r2SCAN+D3(BJ) run on C4Cl4S3 (No. 2), -0.75% (001) biaxial strain finished: calculated bandgap = 1.97 eV
DFT-PBEsol run on Rb2Ga2As2O (No. 12) finished: calculated bandgap = 0.93 eV
DFT-PBEsol run on TaZrW2C3 (R3m) finished: atomic volume = 12.1 Å3/atom
DFT-PBEsol run on Cs3RbOI2 (Immm) finished: effective mass of electrons = 0.34 m₀